DFT results

wurtzite BeO (P63mc), F on O's site, with the pure elements as reservoirs by HSE06 (remark: not checked against measurements) -> formation energy with Fermi level in mid gap 1.51 eV, most stable charge with Fermi level in mid gap 1 e, formation energy with Fermi level at valence band top (charge +1) -3.27 eV, formation energy with Fermi level at valence band top (charge -1) 12.29 eV
Si(100)-(2×1), with one OH and one H on each dimer, and every OH on the same side of the row, surface Si atom (bonded to O and 2 Si, and to F of the adsorbate; 1.3 Å below the adsorbate-free surface's top heavy atom) beside reacted NF3 (split into N (on Si) and 3 × F (on Si)), coverage 0.85 per nm² by PBEsol ΔSCF on r2SCAN+rVV10 geometries (remark: other products may be lower) -> core-level Si 2p3/2 binding energy (from the vacuum level of the adsorbate-free surface, calibrated to one measured line) 106.01 eV, core-level Si 2p3/2 binding-energy shift (relative to the substrate's own line) 2.30 eV
hexagonal lanthanum oxide (P-3m1), C replacing O, net charge -1, total spin 1/2, O site coordinated by 6 La at 2.73 Å on average, approximate point group D3d by PBEsol on HSE06 geometries -> net spin on all the C atoms 0.76 electrons, net spin on all the La atoms 0.14 electrons, net spin on all the O atoms 0.09 electrons
zinc-doped Hf0.5Zr0.5O2 in the polar Pca2_1 phase, Zn on 3.12% of cation sites with compensating V_O on 1.56% of O sites, stress-free, single Zr16Hf15ZnO63 special quasirandom structure, collective polarization reversal through the nonpolar tetragonal intermediate by r2SCAN+rVV10 (remark: not checked against measurements) -> switching barrier 46.7 meV per formula unit, energy of the reversed state relative to the start, with the dopants left in place 10.2 meV per formula unit, spontaneous polarization (half the charge switched along c) 49.3 μC/cm²
SiClOCH(CH2N(CH3)2)(CH3)* → SiOCH(CH2N(CH3)2)(CH3)* + Cl* on the Ni/Si-terminated NiSi(111) surface by r2SCAN+rVV10//rev-vdW-DF2 (remark: not checked against measurements) -> reaction energy (each species adsorbed separately) -0.92 eV
product complex for the gas-phase ligand-exchange reaction AlF3 + Al(CH3)2Cl → AlClF2 + Al(CH3)2F, singlet state by ωB97X-D3(BJ) -> Al-F distance (bond that the reaction forms) 1.87 Å, Al-F Mayer bond order (bond that the reaction forms) 0.51
amorphous InGaZnO4 with 6.9 OH per nm², Al atom (in C2H6Al; bonded to 2 C, and to 2 O of the surface) of the adsorbed product of the step O-H* + AlMe3 → O-AlMe2* + CH4, coverage 0.86 per nm² by PBEsol ΔSCF on r2SCAN+rVV10 geometries (remark: not checked against measurements; one small patch, and a learned potential made the glass; the surface is metastable, as it has a lower form; the product may have lower forms) -> core-level Al 2p3/2 binding-energy shift (relative to Al bonded to 3 C in gaseous AlMe3) -1.94 eV
Ti(CH3CH(CH3)O)4 adsorbed on Al-terminated Al3Ti(110) precovered with 5.9 CH3 per nm², simulation cell of 1.87 nm² in the surface plane by rev-vdW-DF2 (remark: an adsorbed state may be short-lived) -> longest C-C bond length within the adsorbate 1.53 Å, longest Ti-O bond length within the adsorbate 1.82 Å, C-O bond length within the adsorbate 1.42 Å
monoclinic hafnium oxide (P2_1/c), Sc replacing Hf, charge 0, spin 1/2, about C1 symmetry, nucleus: Sc with 7 O at 2.05 to 2.33 Å, part of the defect, 2.19 Å from the atom with the most spin by DD-PBE0 on HSE06 geometries (remark: transition-metal guests' couplings missed their lab check; a lower, rearranged state exists) -> isotropic ⁴⁵Sc hyperfine coupling a -11.6 MHz, axial ⁴⁵Sc hyperfine coupling b (A∥ = a + 2b) -0.31 MHz
zinc-blende SiGe (F-43m), interstitial H next to interstitial H, an ordered alloy, charge 0, C2v symmetry, local vibrational mode: the highest of 4, mainly a stretch of H-H by r2SCAN -> anharmonic fundamental wavenumber (along this mode alone) 3561 cm-1, anharmonic first-overtone wavenumber 6768 cm-1, anharmonic fundamental wavenumber (with D in place of both H) 2590 cm-1, anharmonic H/D wavenumber ratio 1.375, anharmonic change of the wavenumber (from the harmonic one) -8.6 %
porous carbon-doped oxide (SiCOH) with a methyl-to-silicon ratio of 2:3 (Si27C18O45H54 supercell), one Ar atom, at the bottleneck in one periodic cell, closest contact 2.88 Å between Ar of the gas and H of the glass, opening centred 2.81 Å from the nearest atom of the undisturbed structure by rev-vdW-DF2 on r2SCAN+rVV10 geometries (remark: not checked against measurements; the glass is a bond-switching model; the top is approximate, as no saddle converged) -> barrier to permeation (highest point of the easiest path through the glass, relative to the free gas) -0.09 eV, barrier to diffusion (highest point of the easiest path through the glass, relative to the lowest site) 0.10 eV
*RhCl(CO)2 → *RhCl(CO) + *CO on Rh(111) (CO precoverage 7.9 nm⁻²), simulation cell of 1.01 nm² in the surface plane by RPBE//rev-vdW-DF2 -> energy of the transition state less that on the clean surface, both relative to the gas 2.12 eV
4H-SiC (P63mc), In on Si's site, in its lowest form at each charge by r2SCAN (remark: not checked against measurements) -> lowest principal value of the elastic dipole (positive if it expands the crystal) (charge -1, Fermi level at the valence band top) 13.8 eV, middle principal value of the elastic dipole (positive if it expands the crystal) (charge -1, Fermi level at the valence band top) 13.8 eV, highest principal value of the elastic dipole (positive if it expands the crystal) (charge -1, Fermi level at the valence band top) 17.9 eV
L12 Al3Sc(111) / Si-terminated fluorite NiSi2(111) junction, sequence from the lowest layer up, 3:7 near-coincidence of surface cells, strains within 0.3%, 11° rotation between one crystal's close-packed rows and the next's by PBEsol + Landauer transport (remark: the same calculation in r2SCAN missed its lab check on sharp joins of pure metals; an idealized interface) -> specific resistance 2.20 fΩ m², mean electron reflection probability (incident from the lower Al3Sc) 53.3 %, mean electron reflection probability (incident from the upper NiSi2) 58.9 %, Landauer conductance per area 0.2555 ×10¹⁵ S/m²
surface decomposition of HN(CH3)2* to N(CH3)2* + H* on the Si termination of tetragonal-phase MoSi2(112) by optB88-vdW//rev-vdW-DF2 (remark: not checked against measurements) -> reaction energy (each species adsorbed separately) -0.45 eV
perovskite-structured SrSnO3, epitaxial (001) film, in-plane biaxial strain of +3%, orthorhombic Pnma, pseudocubic cell with a ≤ b by PBEsol on r2SCAN+rVV10 geometries (remark: this method missed its lab check) -> optical permittivity along a 4.67, optical permittivity along b 4.67, optical permittivity along c 4.54
MoOF3 adsorbed on Mo(111) by detailed balance with unit sticking on rev-vdW-DF2 (remark: this method missed its lab check on binding energies; some starts fell apart, so it may be short-lived) -> log10 of the desorption rate constant in s⁻¹ (200 °C) -40.0, log10 of the desorption rate constant in s⁻¹ (300 °C) -29.7, log10 of the desorption rate constant in s⁻¹ (400 °C) -22.5
h-boron nitride (P6_3/mmc), Mg interstitial defect by HSE06 -> distance from the Mg atom to its nearest neighbour, N (charge +2) 2.24 Å, distance from the Mg atom to its nearest neighbour, B (charge +1) 2.22 Å, distance from the Mg atom to its nearest neighbour, B (charge 0) 2.13 Å
pristine W(110), reaction Hf(NMe2)4 → C8H23HfN4* + H* (by C-H scission; Hf(NMe2)4 = tetrakis(dimethylamido)hafnium) at a full inhibitor layer of isopropanol (bound by iPrOH → C3H7O* + ½ H2; 4.0 per nm²), surface cell area 1.48 nm², p = 10 Pa by transition-state theory on rev-vdW-DF2//r2SCAN+rVV10 (remark: not checked against measurements; other bonds change too; with estimated vibrations) -> log10 of the reverse rate constant in s⁻¹ (250 °C) 0.8
amorphous SiO2 film surface with an areal OH density of 4.1/nm², full inhibitor layer of butanethiol (bound by BuSH + OH* → C4H9S* + H2O), 1.45 nm² supercell, coverage of 3.4 molecules/nm² by r2SCAN+rVV10 (remark: one patch of a glass that a learned potential made; the full layer is unfavourable at 200 °C and 100 Pa; the slab has a lower form; this layer may not form) -> mean length of the S-Si bonds to the surface 2.11 Å, mean Bader charge of a molecule's largest adsorbed fragment -0.69 e, change in the cell's dipole moment from the uninhibited surface (positive if its positive end points outward) 0.63 e Å
gas-phase dissociative electron attachment e⁻ + La(SMe)3 → La(SMe)2 + SMe⁻ by B2GP-PLYP-D3(BJ)//ωB97X-D3(BJ) (remark: not checked against measurements) -> thermochemical threshold energy at 0 K 2.17 eV
aqueous [Co(C3H4N2)(OH)(H2O)4]²⁺, octahedral, singlet, ligand bound by 1 ring N, protonated at ring N; ligand, in any protonation state: pyrazole by B3LYP-D4/C-PCM with no outer waters -> highest harmonic wavenumber 3793 cm-1
4H-SiC (space group P6₃mc) in which Sb replaces 6.25% of the C atoms (3.0×10²¹ cm⁻³), periodically repeated neutral dopants, h site coordinated by 4 Si, r2SCAN lattice constants of the pristine host, site symmetry 3m, no SOC by r2SCAN (remark: not checked against measurements; another form is close in energy, and other methods may prefer it; the valence band edge is ill-defined) -> calculated mean energy of the second-lowest majority-spin impurity band in the gap (above the valence band edge) 0.92 eV, calculated bottom of the second-lowest majority-spin impurity band in the gap (above the valence band edge) -0.050 eV, calculated top of the second-lowest majority-spin impurity band in the gap (above the valence band edge) 1.78 eV, filling of the second-lowest majority-spin impurity band in the gap 99 %, share on Sb of the second-lowest majority-spin impurity band in the gap 43 %, share on Sb's neighbors of the second-lowest majority-spin impurity band in the gap 20 %
the gas-phase dissociative ionization e⁻ + VO2F → VOF + O⁺ + 2 e⁻ by PBE0-D3(BJ)//ωB97X-D3(BJ) (remark: not checked against measurements) -> thermochemical threshold energy at 0 K 19.01 eV